First-principles data

planar-constrained hexagonal h-GaN with 4.17% of the cations replaced by Sr and 4.17% by Ti, σ = 0, single SQS configuration, Ga44Sr2Ti2N48
functional: r²SCAN+rVV10
mean Bader charge of Ga: 1.69 e
mean Bader charge of Sr: 1.40 e
mean Bader charge of Ti: 2.07 e
mean Bader charge of N: -1.70 e

B3-type GaN with cation-site occupancies of 16.7% Mg and 16.7% Ge, σ = 0, single SQS configuration, Ga32Mg8Ge8N48
functional: r²SCAN+rVV10
mean Bader charge of Ga: 1.65 e
mean Bader charge of Ge: 2.05 e
mean Bader charge of Mg: 1.69 e
mean Bader charge of N: -1.72 e

B3-type GaN with cation-site occupancies of 16.7% Be and 16.7% Ge, σ = 0, single SQS configuration, Ga32Be8Ge8N48
functional: r²SCAN+rVV10
mean Bader charge of Ga: 1.65 e
mean Bader charge of Ge: 2.06 e
mean Bader charge of Be: 1.73 e
mean Bader charge of N: -1.73 e

wurtzite GaN with Lu on 33.3% of the cation sites, (0001) film at +2% biaxial strain, one quasi-random Ga32Lu16N48 cell
functional: r²SCAN+rVV10
mean Bader charge of Ga: 1.62 e
mean Bader charge of Lu: 1.95 e
mean Bader charge of N: -1.73 e

rock-salt GaN doped with 8.33 at.% Cr (cation basis), σ = 0, single SQS configuration, Ga44Cr4N48
functional: r²SCAN+rVV10
remark: an electronic state is unsure
mean Bader charge of Ga: 1.76 e
mean Bader charge of Cr: 1.63 e
mean Bader charge of N: -1.75 e

planar-constrained hexagonal h-GaN with 16.7% of the cations replaced by Ca and 16.7% by Ti, lattice-matched in plane to wurtzite (0001), biaxially strained by 0%, one SQS supercell (Ga32Ca8Ti8N48)
functional: r²SCAN+rVV10
mean Bader charge of Ga: 1.66 e
mean Bader charge of Ca: 1.41 e
mean Bader charge of Ti: 2.04 e
mean Bader charge of N: -1.68 e

GaN in the NaCl (B1) structure containing 6.25% magnesium and 2.08% molybdenum on the metal sites, σ = 0, single SQS configuration, Ga44Mg3MoN48
functional: r²SCAN+rVV10
mean Bader charge of Ga: 1.75 e
mean Bader charge of Mg: 1.72 e
mean Bader charge of Mo: 2.33 e
mean Bader charge of N: -1.76 e

wurtzite GaN co-doped with Li (8.33% of cation sites) and Zr (16.7% of cation sites), σ = 0, single SQS configuration, Ga36Zr8Li4N48
functional: r²SCAN+rVV10
mean Bader charge of Ga: 1.65 e
mean Bader charge of Zr: 2.30 e
mean Bader charge of Li: 0.88 e
mean Bader charge of N: -1.69 e